Calculated properties

HSE06 on r2SCAN geometries gives AlSb (F-43m) with Mg on 3.12% of the Al sites (5.4×10²⁰ cm⁻³) (periodic array of neutral dopants, at the undoped r2SCAN+rVV10 lattice, no spin-orbit coupling) (remark: not checked against measurements) a hole–dopant scattering potential (rms matrix element × cell volume) for states 0.51 Å⁻¹ apart and 0.21 eV from the band edge of 66 eV Å³.

DFT-r2SCAN predicts that ZnTe (F-43m) at a substitutional Sb doping level of 5.6×10²⁰ cm⁻³ (Te-site dopant fraction x = 3.12%) (periodically arranged neutral impurities, cell dimensions from r2SCAN+rVV10 for the undoped crystal, no spin-orbit interaction) (remark: not checked against measurements) has a hole–dopant scattering potential (rms matrix element × cell volume) for states 0.52 Å⁻¹ apart and 0.21 eV from the band edge of 120 eV Å³.

TASK on r2SCAN geometries gives InAlP2 (P-4m2) with C on 1.56% of the P sites (3.4×10²⁰ cm⁻³) (ordered alloy, periodic array of neutral dopants, at the undoped r2SCAN lattice, no spin-orbit coupling) (remark: not checked against measurements) a hole–dopant scattering potential (rms matrix element × cell volume) for states 0.48 Å⁻¹ apart and 0.17 eV from the band edge of 59 eV Å³.

TASK on r2SCAN geometries predicts that SiGe (F-43m) at a substitutional Be doping level of 7.3×10²⁰ cm⁻³ (Si-site dopant fraction x = 3.12%) (ordered alloy, periodically repeated neutral dopants, lattice constants fixed at the undoped r2SCAN values, no SOC) (remark: not checked against measurements) has a hole–dopant scattering potential (rms matrix element × cell volume) for states 0.57 Å⁻¹ apart and 0.34 eV from the band edge of 97 eV Å³.

LAK on r2SCAN geometries gives Si3Ge:Ga (P-4m2, [Ga] = 1.9×10²⁰ cm⁻³, 1.56% of Ge sites) (ordered alloy, periodically repeated neutral dopants, lattice constants fixed at the undoped r2SCAN values, no SOC) (remark: not checked against measurements) a hole–dopant scattering potential (rms matrix element × cell volume) for states 0.40 Å⁻¹ apart and 0.08 eV from the band edge of 220 eV Å³.

LAK on r2SCAN+rVV10 geometries predicts that 2H-MoSe2 (P63/mmc) with a substitutional Sb_Se density of 3.2×10²⁰ cm⁻³ (1% of the Se sublattice) (bulk layered structure, periodically repeated neutral impurities, r2SCAN+rVV10 lattice of the pure host, spin-orbit coupling not included) (remark: not checked against measurements) has a hole–dopant scattering potential (rms matrix element × cell volume) for states 0.44 Å⁻¹ apart and 0.25 eV from the band edge of 99 eV Å³.

LAK on r2SCAN geometries predicts that InSb (F-43m) with C on 6.25% of the Sb sites (9.0×10²⁰ cm⁻³) (periodic array of neutral dopants, at the undoped r2SCAN+rVV10 lattice, no spin-orbit coupling) (remark: not checked against measurements; the doped cell's gap is inverted) has a hole–dopant scattering potential (rms matrix element × cell volume) for states 0.68 Å⁻¹ apart and 0.27 eV from the band edge of 91 eV Å³.

HSE06 on r2SCAN geometries predicts that BAs (F-43m) at a substitutional C doping level of 5.7×10²⁰ cm⁻³ (As-site dopant fraction x = 1.56%) (neutral dopants arranged periodically, fixed undoped r2SCAN cell, without spin-orbit interaction) (remark: not checked against measurements) has a hole–dopant scattering potential (rms matrix element × cell volume) for states 0.57 Å⁻¹ apart and 0.35 eV from the band edge of 15 eV Å³.

DFT-r2SCAN gives InAlP2:Be (P-4m2, [Be] = 6.8×10²⁰ cm⁻³, 6.25% of In sites) (ordered alloy, periodically repeated neutral dopants, lattice constants fixed at the undoped r2SCAN values, no SOC) (remark: not checked against measurements) a hole–dopant scattering potential (rms matrix element × cell volume) for states 0.55 Å⁻¹ apart and 0.19 eV from the band edge of 22 eV Å³.

DFT-r2SCAN gives InSb (F-43m) at a substitutional Zn doping level of 9.0×10²⁰ cm⁻³ (In-site dopant fraction x = 6.25%) (periodically arranged neutral impurities, cell dimensions from r2SCAN+rVV10 for the undoped crystal, no spin-orbit interaction) (remark: not checked against measurements) a hole–dopant scattering potential (rms matrix element × cell volume) for states 0.68 Å⁻¹ apart and 0.27 eV from the band edge of 38 eV Å³.

TASK on r2SCAN geometries gives InAlP2 (P-4m2) with Zn on 6.25% of the Al sites (6.8×10²⁰ cm⁻³) (ordered alloy, periodic array of neutral dopants, at the undoped r2SCAN lattice, no spin-orbit coupling) (remark: not checked against measurements) a hole–dopant scattering potential (rms matrix element × cell volume) for states 0.55 Å⁻¹ apart and 0.19 eV from the band edge of 47 eV Å³.

LAK on r2SCAN geometries gives GaAlAs2:Si (P-4m2, [Si] = 6.8×10²⁰ cm⁻³, 3.12% of As sites) (ordered alloy, periodically repeated neutral dopants, lattice constants fixed at the undoped r2SCAN values, no SOC) (remark: not checked against measurements) a hole–dopant scattering potential (rms matrix element × cell volume) for states 0.55 Å⁻¹ apart and 0.21 eV from the band edge of 10 eV Å³.

DFT-r2SCAN gives AlSb (F-43m) with C on 3.12% of the Sb sites (5.4×10²⁰ cm⁻³) (periodic array of neutral dopants, at the undoped r2SCAN+rVV10 lattice, no spin-orbit coupling) (remark: not checked against measurements) a hole–dopant scattering potential (rms matrix element × cell volume) for states 0.51 Å⁻¹ apart and 0.21 eV from the band edge of 100 eV Å³.

HSE06 on r2SCAN geometries gives hexagonal SiC (4H, P6₃mc) with 1.3×10²¹ Tl atoms/cm³ occupying 2.78% of the C positions (charge-neutral periodic doping, hexagonal site bonded to 4 silicon atoms, cell fixed to the undoped r2SCAN lattice, dopant site symmetry 3m, no spin-orbit interaction) (remark: not checked against measurements; another form is close in energy, and other methods may prefer it) a hole–dopant scattering potential (rms matrix element × cell volume) for states 0.79 Å⁻¹ apart and 0.27 eV from the band edge of 84 eV Å³.

DFT-r2SCAN gives AlSb (F-43m) at a substitutional Cd doping level of 5.4×10²⁰ cm⁻³ (Al-site dopant fraction x = 3.12%) (periodically arranged neutral impurities, cell dimensions from r2SCAN+rVV10 for the undoped crystal, no spin-orbit interaction) (remark: not checked against measurements) a hole–dopant scattering potential (rms matrix element × cell volume) for states 0.51 Å⁻¹ apart and 0.21 eV from the band edge of 95 eV Å³.

HSE06 on r2SCAN geometries predicts that BP (F-43m) with Si on 3.12% of the P sites (1.3×10²¹ cm⁻³) (periodic array of neutral dopants, at the undoped r2SCAN lattice, no spin-orbit coupling) (remark: not checked against measurements) has a hole–dopant scattering potential (rms matrix element × cell volume) for states 0.69 Å⁻¹ apart and 0.43 eV from the band edge of 64 eV Å³.

r2SCAN on r2SCAN+rVV10 geometries predicts that 2H-MoS2 (P63/mmc) with a substitutional Ti_Mo density of 3.7×10²⁰ cm⁻³ (2% of the Mo sublattice) (bulk layered structure, periodically repeated neutral impurities, r2SCAN+rVV10 lattice of the pure host, spin-orbit coupling not included) (remark: not checked against measurements; its carriers just fill a band of the ordered array, and might be free in a random alloy) has a hole–dopant scattering potential (rms matrix element × cell volume) for states 0.46 Å⁻¹ apart and 0.31 eV from the band edge of 270 eV Å³.

DFT-r2SCAN predicts that Ge_P-doped InAlP2 (P-4m2) at 1.56% site fraction, 3.4×10²⁰ Ge/cm³ (ordered alloy, periodically repeated neutral dopants, lattice constants fixed at the undoped r2SCAN values, no SOC) (remark: not checked against measurements) has a hole–dopant scattering potential (rms matrix element × cell volume) for states 0.48 Å⁻¹ apart and 0.17 eV from the band edge of 230 eV Å³.

TASK on r2SCAN+rVV10 geometries predicts that 2H-MoS2 (P63/mmc) with a substitutional As_S density of 5.8×10²⁰ cm⁻³ (1.56% of the S sublattice) (bulk layered structure, periodically repeated neutral impurities, r2SCAN+rVV10 lattice of the pure host, spin-orbit coupling not included) (remark: not checked against measurements) has a hole–dopant scattering potential (rms matrix element × cell volume) for states 0.57 Å⁻¹ apart and 0.48 eV from the band edge of 61 eV Å³.